monoclinic C14H12CdN6O6 (P21/c, monoclinic) was studied in r2SCAN+rVV10, where its electron density-of-states effective mass equals 8.9 m₀, its effective density of states for electrons at T = 300 K equals 6.7e+20 cm⁻³, its energy difference between the first and second conduction bands equals 0.00 eV, its hole effective mass m_p* equals 8.4 m₀, its m_h* (DOS) equals 11 m₀ and its valence band effective density of states N_v at 300 K equals 8.8e+20 cm⁻³. monoclinic Cs3ThF7 (Cm, monoclinic) was studied in r2SCAN, where its electron density-of-states effective mass equals 0.61 m₀, its effective density of states for electrons at T = 300 K equals 1.2e+19 cm⁻³, its energy difference between the first and second conduction bands equals 0.94 eV, its hole effective mass m_p* equals 30 m₀, its m_h* (DOS) equals 19 m₀ and its valence band effective density of states N_v at 300 K equals 2.2e+21 cm⁻³. cubic Fr2PtH6 (Fm-3m, cubic) was studied in r2SCAN, where its electron density-of-states effective mass equals 2.6 m₀, its effective density of states for electrons at T = 300 K equals 1e+20 cm⁻³, its energy difference between the first and second conduction bands equals 1.56 eV, its hole effective mass m_p* equals 2.4 m₀, its m_h* (DOS) equals 11 m₀ and its valence band effective density of states N_v at 300 K equals 8.9e+20 cm⁻³. triclinic NaAc(SO4)2 (P-1, triclinic) was studied in r2SCAN, where its electron density-of-states effective mass equals 0.48 m₀, its effective density of states for electrons at T = 300 K equals 8.4e+18 cm⁻³, its energy difference between the first and second conduction bands equals 0.66 eV, its hole effective mass m_p* equals 6.4 m₀, its m_h* (DOS) equals 8.4 m₀ and its valence band effective density of states N_v at 300 K equals 6.1e+20 cm⁻³. Within r2SCAN, trigonal SrRuTaO6 (P312, trigonal) is found to have an electron density-of-states effective mass of 9.4 m₀, an effective density of states for electrons at T = 300 K of 7.2e+20 cm⁻³, an energy offset of the next same-spin conduction band of 0.03 eV, a hole effective mass m_p* of 9.4 m₀, a m_h* (DOS) of 9.5 m₀ and a valence band effective density of states N_v at 300 K of 7.4e+20 cm⁻³. Rb2YNpO6 (Fm-3m) was studied in r2SCAN, where its electron density-of-states effective mass equals 49 m₀, its effective density of states for electrons at T = 300 K equals 8.5e+21 cm⁻³, its energy difference between the first and second conduction bands equals 0.78 eV, its hole effective mass m_p* equals 3.0 m₀, its m_h* (DOS) equals 25 m₀ and its valence band effective density of states N_v at 300 K equals 3.1e+21 cm⁻³. Within r2SCAN+U+rVV10, rhombohedral K3Na3CoBr8 (R-3m, rhombohedral) is found to have an electron density-of-states effective mass of 16 m₀, an effective density of states for electrons at T = 300 K of 1.6e+21 cm⁻³, an energy offset of the next same-spin conduction band of 0.38 eV, a hole effective mass m_p* of 4.9 m₀, a m_h* (DOS) of 4.9 m₀ and a valence band effective density of states N_v at 300 K of 2.7e+20 cm⁻³. Within r2SCAN+U, triclinic BaSn2VF8 (P-1, triclinic) is found to have an electron density-of-states effective mass of 0.80 m₀, an effective density of states for electrons at T = 300 K of 1.8e+19 cm⁻³, an energy offset of the next same-spin conduction band of 1.98 eV, an exchange splitting between the conduction band minima of the two spin channels of 0.03 eV, a m_h* (DOS) of 21 m₀ and a valence band effective density of states N_v at 300 K of 2.5e+21 cm⁻³. Within r2SCAN, triclinic BiReO4(OH)2 (P1, triclinic) is found to have an electron density-of-states effective mass of 2.3 m₀, an effective density of states for electrons at T = 300 K of 9e+19 cm⁻³, an energy difference between the first and second conduction bands of 0.29 eV, a hole effective mass m_p* of 1.8 m₀, a m_h* (DOS) of 3.4 m₀ and a valence band effective density of states N_v at 300 K of 1.6e+20 cm⁻³. trigonal Na3Al(BO3)2 (P-3m1, trigonal) was studied in r2SCAN, where its electron density-of-states effective mass equals 0.55 m₀, its effective density of states for electrons at T = 300 K equals 1e+19 cm⁻³, its energy difference between the first and second conduction bands equals 2.16 eV, its hole effective mass m_p* equals 1.6 m₀, its m_h* (DOS) equals 3.0 m₀ and its valence band effective density of states N_v at 300 K equals 1.3e+20 cm⁻³. Within r2SCAN, AlTaO4 (Pbcn) is found to have an electron density-of-states effective mass of 2.3 m₀, an effective density of states for electrons at T = 300 K of 8.7e+19 cm⁻³, an energy difference between the first and second conduction bands of 0.00 eV, a hole effective mass m_p* of 1.8 m₀, a m_h* (DOS) of 3.2 m₀ and a valence band effective density of states N_v at 300 K of 1.4e+20 cm⁻³. triclinic BaSr2Ge3S9 (P-1, triclinic) was studied in r2SCAN+rVV10, where its electron density-of-states effective mass equals 2.7 m₀, its effective density of states for electrons at T = 300 K equals 1.1e+20 cm⁻³, its energy difference between the first and second conduction bands equals 0.01 eV, its hole effective mass m_p* equals 1.3 m₀, its m_h* (DOS) equals 3.6 m₀ and its valence band effective density of states N_v at 300 K equals 1.7e+20 cm⁻³. orthorhombic LiGe3P3 (Pmc21, orthorhombic) was studied in r2SCAN, where its electron density-of-states effective mass equals 0.35 m₀, its effective density of states for electrons at T = 300 K equals 5.2e+18 cm⁻³, its energy difference between the first and second conduction bands equals 0.44 eV, its hole effective mass m_p* equals 0.49 m₀, its m_h* (DOS) equals 0.58 m₀ and its valence band effective density of states N_v at 300 K equals 1.1e+19 cm⁻³. Within r2SCAN+U, orthorhombic gadolinium manganite (Pnma, orthorhombic) is found to have an electron density-of-states effective mass of 2.1 m₀, an effective density of states for electrons at T = 300 K of 7.6e+19 cm⁻³, an energy offset of the next same-spin conduction band of 0.69 eV, an exchange splitting between the conduction band minima of the two spin channels of 1.94 eV, a hole effective mass m_p* of 2.7 m₀ and a m_h* (DOS) of 2.8 m₀. Within r2SCAN+rVV10, MgAsSe3 (R-3) is found to have an electron density-of-states effective mass of 2.9 m₀, an effective density of states for electrons at T = 300 K of 1.2e+20 cm⁻³, an energy difference between the first and second conduction bands of 0.16 eV, a hole effective mass m_p* of 1.2 m₀, a m_h* (DOS) of 4.1 m₀ and a valence band effective density of states N_v at 300 K of 2.1e+20 cm⁻³. Within r2SCAN, orthorhombic samarium(III) metaphosphate (C2221, orthorhombic) is found to have an electron density-of-states effective mass of 0.54 m₀, an effective density of states for electrons at T = 300 K of 1e+19 cm⁻³, an energy difference between the first and second conduction bands of 0.45 eV, a hole effective mass m_p* of 3.4 m₀, a m_h* (DOS) of 8.3 m₀ and a valence band effective density of states N_v at 300 K of 6e+20 cm⁻³.